We ran DFT-r2SCAN on ordered Zn₀.₅Cd₀.₅Bi₂O₆ (Pm) (remark: doubtful) and found that its hole mass (harmonic mean over directions) is 9.131 m_e.
When Sn₃SiGe₂O₁₂ (P2) is calculated with DFT-r2SCAN (remark: doubtful), the hole mass (harmonic mean over directions) is 3.300 m_e.
We ran DFT-r2SCAN on β-zirconium nitride chloride and found that its hole mass (harmonic mean over directions) is 0.950 m_e.
We ran DFT-PBEsol on ordered Cd₀.₅Zn₀.₂₅Hg₀.₂₅S₀.₂₅Se₀.₇₅ (Pm) (remark: doubtful: the gap is so narrow that the bands may be inverted) and found that its hole mass (harmonic mean over directions) is 0.080 m_e.
When SnHfGeSiO₈ (Imm2) is calculated with DFT-PBEsol, the hole mass (harmonic mean over directions) is 1.569 m_e, the shear modulus (Hill average) is 99.66 GPa, the Young's modulus (Hill average) is 259.1 GPa and the highest zone-centre vibration of the computed cell is 852.2 cm⁻¹.
We ran DFT (LDA) on K4CdAsP (R3m) and found that its hole mass (harmonic mean over directions) is 1.932 m_e.
We ran PBEsol+D3 on epsilon-lutetium sulfide and found that its hole mass (harmonic mean over directions) is 0.455 m_e.
We ran rev-vdW-DF2 on a 2D sheet of Ge₂BiSb₃Te₈ (Pm) (layer number N = 1) and found that its hole mass (harmonic mean over directions) is 0.328 m_e.
When ordered Cd₀.₂₅Hg₀.₇₅SbS₂Cl (Pm) is calculated with DFT-PBE, the hole mass (harmonic mean over directions) is 1.553 m_e and the energy of mixing from CdSbS2Cl and HgSbS2Cl in the Pnma structure is 2.003 meV/atom.
We ran DFT-PBE on ordered LiTa₀.₅Nb₀.₅O₃ (I4mm) (remark: doubtful) and found that its hole mass (harmonic mean over directions) is 1.669 m_e.
When ordered Hf₀.₈Zr₀.₂Se₂ (C2/m) is calculated with r2SCAN+D3(BJ) (remark: doubtful), the hole mass (harmonic mean over directions) is 0.551 m_e.
When ordered CaBr₁.₅Cl₀.₅ (Pm) is calculated with DFT-PBEsol (remark: doubtful), the hole mass (harmonic mean over directions) is 1.372 m_e.
When SnHfSiO6 (P2) is calculated with DFT-PBEsol (remark: doubtful), the hole mass (harmonic mean over directions) is 2.916 m_e.
When a 2D sheet of β-CdH₂O₂ (layer number N = 1) is calculated with DFT (LDA) (remark: doubtful), the hole mass (harmonic mean over directions) is 1.155 m_e.
When Hf₃S₄Se₂ (C2/m) is calculated with PBE+D3(BJ) (remark: doubtful), the hole mass (harmonic mean over directions) is 0.275 m_e.
We ran r2SCAN+rVV10 on PtZrS₂Se₂ (Pm) and found that its hole mass (harmonic mean over directions) is 0.755 m_e.
When PtHfS₄ (P2/m) is calculated with optB88-vdW (remark: doubtful: the cell's symmetry or starting geometry may have kept it from a lower structure), the hole mass (harmonic mean over directions) is 0.611 m_e.
When Ba2SnTiO6 (Fm-3m) is calculated with mBJ (remark: doubtful), the hole mass (harmonic mean over directions) is 1.410 m_e.
We ran revPBE on Sc3In2AlN6 (C2/m) (remark: doubtful) and found that its hole mass (harmonic mean over directions) is 0.729 m_e.
When AlGa₂PAs₂ (P3m1) is calculated with DFT-PBEsol, the hole mass (harmonic mean over directions) is 0.144 m_e, the shear modulus (Hill average) is 44.49 GPa, the Young's modulus (Hill average) is 111.5 GPa, the elastic constant C11 is 143.6 GPa and the elastic constant C12 is 46.34 GPa.
We ran DFT-PBEsol on AlB₂P₃ (I-4m2) and found that its hole mass (harmonic mean over directions) is 0.307 m_e.
We ran PBE+D3 on Sb₂STe₂ (R3m) and found that its hole mass (harmonic mean over directions) is 0.150 m_e.
We ran DFT (LDA) on a sheet of InS (C2/m) (3 layers) and found that its hole mass (harmonic mean over directions) is 1.280 m_e.
We ran LDA+SOC on PbSnMgBr₆ (P312) and found that its hole mass (harmonic mean over directions) is 0.516 m_e.